Calculated properties

| compound | case | theory | remark | result |
|---|---|---|---|---|
| gas-phase reaction Zr(NMe2)3(StBu) → Zr(NMe2)3 + StBu | - | PBE0-D3(BJ) | not checked against measurements | bond dissociation enthalpy at 298 K 371.4 kJ/mol; reaction entropy at 298 K and 1 bar 185 J/(mol K) |
| the gas-phase reaction Al(nacnac)3 → Al(nacnac)2 + nacnac | nacnac: N,N'-dimethyl-2,4-pentanediiminato | PBE0-D3(BJ) | not checked against measurements | bond dissociation enthalpy at 298 K 298.5 kJ/mol; reaction entropy at 298 K and 1 bar 279 J/(mol K) |
| the gas-phase reaction Se(NEt2)2 → Se(NEt2) + NEt2 | - | r2SCAN-D4//PBE0-D3(BJ) | not checked against measurements | bond dissociation enthalpy at 298 K 144.5 kJ/mol |
| gas-phase reaction Si(hmds)(OMe)3 → Si(OMe)3 + hmds | hmds: bis(trimethylsilyl)amido | ωB97M(2)//PBE0-D3(BJ) | not checked against measurements | bond dissociation enthalpy at 298 K 512.5 kJ/mol |
| the gas-phase reaction InMe2(CH2SiMe3) → InMe2 + CH2SiMe3 | - | ωB97M(2)//PBE0-D3(BJ) | not checked against measurements | bond dissociation enthalpy at 298 K 278.4 kJ/mol |
| the gas-phase reaction AsH2(OiPr) → AsH2 + OiPr | - | ωB97M-V//PBE0-D3(BJ) | not checked against measurements | bond dissociation enthalpy at 298 K 276.5 kJ/mol; Gibbs energy of reaction at 298 K and 1 bar 227 kJ/mol; Gibbs energy of reaction at 500 K and 1 bar 193 kJ/mol; Gibbs energy of reaction at 700 K and 1 bar 158 kJ/mol |
| gas-phase reaction SbMe2(OMe) → SbMe2 + OMe | - | ωB97M-V//PBE0-D3(BJ) | not checked against measurements | bond dissociation enthalpy at 298 K 283.9 kJ/mol; Gibbs energy of reaction at 298 K and 1 bar 237 kJ/mol; Gibbs energy of reaction at 500 K and 1 bar 204 kJ/mol; Gibbs energy of reaction at 700 K and 1 bar 172 kJ/mol |
| gas-phase reaction AsH2(NMe2) → AsH2 + NMe2 | - | ωB97M-V//PBE0-D3(BJ) | not checked against measurements | bond dissociation enthalpy at 298 K 221.9 kJ/mol; Gibbs energy of reaction at 298 K and 1 bar 171 kJ/mol; Gibbs energy of reaction at 500 K and 1 bar 136 kJ/mol; Gibbs energy of reaction at 700 K and 1 bar 103 kJ/mol |
| the gas-phase reaction AsH2(SiH3) → AsH2 + SiH3 | - | CCSD(T)//PBE0-D3(BJ) | - | bond dissociation enthalpy at 298 K 270.5 kJ/mol |
| the gas-phase reaction AuCl(CO) → AuCl + CO | - | ωB97M(2)//PBE0-D3(BJ) | this method missed its lab check | bond dissociation enthalpy at 298 K 217.9 kJ/mol |
| gas-phase reaction PH2(NH2) → PH2 + NH2 | - | r2SCAN-D4//PBE0-D3(BJ) | not checked against measurements | bond dissociation enthalpy at 298 K 294.8 kJ/mol |
| gas-phase reaction SeF → Se + F | - | ωB97M-V//PBE0-D3(BJ) | - | bond dissociation enthalpy at 298 K 333.8 kJ/mol; Gibbs energy of reaction at 298 K and 1 bar 304 kJ/mol; Gibbs energy of reaction at 500 K and 1 bar 283 kJ/mol; Gibbs energy of reaction at 700 K and 1 bar 261 kJ/mol |
| gas-phase reaction ScCl3(AsH3) → ScCl3 + AsH3 | - | r2SCAN-D4//PBE0-D3(BJ) | not checked against measurements | bond dissociation enthalpy at 298 K 74.2 kJ/mol |
| gas-phase reaction ZrCl3(acac) → ZrCl3 + acac | acac: acetylacetonato | r2SCAN-D4//PBE0-D3(BJ) | not checked against measurements | bond dissociation enthalpy at 298 K 493.9 kJ/mol |
| the gas-phase reaction GeI → Ge + I | - | ωB97M-V//PBE0-D3(BJ) | spin-orbit coupling is treated only roughly | bond dissociation enthalpy at 298 K 257.8 kJ/mol; Gibbs energy of reaction at 298 K and 1 bar 233 kJ/mol; Gibbs energy of reaction at 500 K and 1 bar 215 kJ/mol; Gibbs energy of reaction at 700 K and 1 bar 196 kJ/mol |
| the gas-phase reaction SbEt → Sb + Et | - | PBE0-D3(BJ) | - | bond dissociation enthalpy at 298 K 190.4 kJ/mol; reaction entropy at 298 K and 1 bar 129 J/(mol K) |
| the gas-phase reaction AsCl2(OMe) → AsCl2 + OMe | - | r2SCAN-D4//PBE0-D3(BJ) | not checked against measurements | bond dissociation enthalpy at 298 K 289.0 kJ/mol |
| gas-phase reaction Ti(C5Me5)(OMe)3 → Ti(C5Me5)(OMe)2 + OMe | - | ωB97M-V//PBE0-D3(BJ) | not checked against measurements | bond dissociation enthalpy at 298 K 340.0 kJ/mol; Gibbs energy of reaction at 298 K and 1 bar 286 kJ/mol; Gibbs energy of reaction at 500 K and 1 bar 248 kJ/mol; Gibbs energy of reaction at 700 K and 1 bar 211 kJ/mol |
| the gas-phase reaction TeMe(OMe) → TeMe + OMe | - | r2SCAN-D4//PBE0-D3(BJ) | not checked against measurements; spin-orbit coupling is treated only roughly | bond dissociation enthalpy at 298 K 189.8 kJ/mol |
| gas-phase reaction BMe3(C2H4) → BMe3 + C2H4 | - | ωB97M(2)//PBE0-D3(BJ) | this method missed its lab check; a ligand is only loosely held | bond dissociation enthalpy at 298 K 3.2 kJ/mol |
| gas-phase reaction In(NiPr2)3 → In(NiPr2)2 + NiPr2 | - | r2SCAN-D4//PBE0-D3(BJ) | not checked against measurements | bond dissociation enthalpy at 298 K 178.3 kJ/mol |
| gas-phase reaction Zr(NMe2)3(acac) → Zr(NMe2)2(acac) + NMe2 | acac: acetylacetonato | ωB97M-V//PBE0-D3(BJ) | not checked against measurements | bond dissociation enthalpy at 298 K 308.2 kJ/mol; Gibbs energy of reaction at 298 K and 1 bar 248 kJ/mol; Gibbs energy of reaction at 500 K and 1 bar 207 kJ/mol; Gibbs energy of reaction at 700 K and 1 bar 166 kJ/mol |
| gas-phase reaction AlMe2(NC4H8) → AlMe2 + NC4H8 | NC4H8: pyrrolidino | ωB97M(2)//PBE0-D3(BJ) | not checked against measurements | bond dissociation enthalpy at 298 K 399.2 kJ/mol |
| gas-phase reaction SiH2Br2 → SiHBr2 + H | - | r2SCAN-D4//PBE0-D3(BJ) | - | bond dissociation enthalpy at 298 K 354.0 kJ/mol |
| gas-phase reaction AuMe(py) → AuMe + pyridine | py: pyridine | r2SCAN-D4//PBE0-D3(BJ) | this method missed its lab check | bond dissociation enthalpy at 298 K 136.4 kJ/mol |
| the gas-phase reaction BCl2(SMe) → BCl2 + SMe | - | r2SCAN-D4//PBE0-D3(BJ) | not checked against measurements | bond dissociation enthalpy at 298 K 410.7 kJ/mol |
| gas-phase reaction ScCp2(SMe) → ScCp2 + SMe | - | PBE0-D3(BJ) | not checked against measurements | bond dissociation enthalpy at 298 K 338.5 kJ/mol; reaction entropy at 298 K and 1 bar 183 J/(mol K) |
| gas-phase reaction SeH2 → SeH + H | - | ωB97M(2)//PBE0-D3(BJ) | - | bond dissociation enthalpy at 298 K 328.3 kJ/mol |
| the gas-phase reaction Y(nacnac)3 → Y(nacnac)2 + nacnac | nacnac: N,N'-dimethyl-2,4-pentanediiminato | ωB97M(2)//PBE0-D3(BJ) | not checked against measurements; the functionals disagree widely | bond dissociation enthalpy at 298 K 485.1 kJ/mol |
| the gas-phase reaction GaCp3 → GaCp2 + Cp | - | CCSD(T)//PBE0-D3(BJ) | not checked against measurements; a species has a lower, rearranged form | bond dissociation enthalpy at 298 K 257.9 kJ/mol |
| gas-phase reaction Ti(NMe2)4(NHMe2) → Ti(NMe2)4 + HNMe2 | - | ωB97M-V//PBE0-D3(BJ) | not checked against measurements; a ligand is only loosely held | bond dissociation enthalpy at 298 K 21.9 kJ/mol; Gibbs energy of reaction at 298 K and 1 bar -24 kJ/mol; Gibbs energy of reaction at 500 K and 1 bar -59 kJ/mol; Gibbs energy of reaction at 700 K and 1 bar -92 kJ/mol |
| the gas-phase reaction MoF3(OH)2 → MoF2(OH)2 + F | - | PBE0-D3(BJ) | - | bond dissociation enthalpy at 298 K 420.3 kJ/mol; reaction entropy at 298 K and 1 bar 151 J/(mol K) |